Calculated properties

With DFT (PBEsol), we obtain for the Σ3 (112) symmetric tilt grain boundary about [1-10] in CsCl-type IrAl (stretched perpendicular to the GB plane at 0 K, in-plane lattice parameters fixed, bicrystal of 40 sites, 4.2 Å minimum width, GBs 12 Å apart, energy cutoff of 450 eV, strain measured from the undoped bicrystal length, tension taken as positive) (remark: not fully relaxed) a normal stress (at 14.25% strain) of 20.6 GPa and a normal stress (at 15% strain) of 17.9 GPa. With DFT (r2SCAN), we obtain for the Σ3 (112) symmetric tilt grain boundary about [1-10] in CsCl-type NiAl (stretched perpendicular to the GB plane at 0 K, in-plane lattice parameters fixed, bicrystal of 44 sites, 4.0 Å minimum width, GBs 13 Å apart, energy cutoff of 450 eV, strain measured from the undoped bicrystal length, tension taken as positive) (remark: not fully relaxed) a normal stress (at 18% strain) of 17.4 GPa. With RPBE, we obtain for the Σ3 (111)[1-10] symmetric tilt grain boundary in fcc Au (pulled along its normal at 0 K with the lateral lattice held, 12-site bicrystal 2.9 Å across at its narrowest with boundaries 14 Å apart, 450 eV cutoff, strain counted from the clean bicrystal's length, tension positive) a normal stress (at 0% strain) of -0.5 GPa, a normal stress (at 3% strain) of 3.6 GPa, a normal stress (at 6% strain) of 6.3 GPa, a normal stress (at 9% strain) of 8.3 GPa, a normal stress (at 12% strain) of 9.7 GPa and a normal stress (at 12.75% strain) of 7.5 GPa. With RPBE, we obtain for a substitutional selenium impurity at the Σ5 (210)[001] symmetric tilt grain boundary in face-centered cubic copper (boundary area 0.14 nm² per selenium atom, laterally clamped tension normal to the boundary at 0 K, bicrystal with 30 sites, least width 3.6 Å, boundary spacing 12 Å, clean bicrystal length as gauge length, tension counted positive) (remark: not fully relaxed; a rearranged structure's, as it has already given way in part) a normal stress (at 9.75% strain) of 1.8 GPa, a normal stress (at 10.5% strain) of 1.2 GPa, a normal stress (at 12% strain) of 2.3 GPa and a normal stress (at 18% strain) of 1.6 GPa. Calculations on a perfect crystal of bcc Mo (pulled normal to (332) at 0 K with the lateral lattice held and no shear, in its smallest cell, which allows no slip, tension positive) with RPBE yield a normal stress (at 0% strain) of -0.2 GPa, a normal stress (at 3% strain) of 10.1 GPa, a normal stress (at 6% strain) of 18.0 GPa, a normal stress (at 9% strain) of 23.9 GPa, a normal stress (at 12% strain) of 28.6 GPa and a normal stress (at 15% strain) of 32.2 GPa.